Cs3SnPb2I9 (P-3m1) by SCAN (remark: doubtful: it includes the strain energy of another functional's geometry) => enthalpy of mixing ΔH_mix from the Pm-3m end members CsSnI3 and CsPbI3 0.989 meV atom⁻¹
Cs4Sn3PbI12 (Im-3m) by DFT-PBEsol (remark: doubtful: the cell and its end members may not have kept one structure) => enthalpy of mixing ΔH_mix from the Pm-3m end members CsSnI3 and CsPbI3 0.631 meV atom⁻¹
Cs3Sn2PbI9 (P-3m1) by SCAN (remark: doubtful: it includes the strain energy of another functional's geometry) => enthalpy of mixing ΔH_mix from the Pm-3m end members CsSnI3 and CsPbI3 1.017 meV atom⁻¹
Cs2SnPbI6 (P4/mmm) by HSE06+D3(BJ) (remark: doubtful: it includes the strain energy of another functional's geometry) => enthalpy of mixing ΔH_mix from the Pm-3m end members CsSnI3 and CsPbI3 0.371 meV atom⁻¹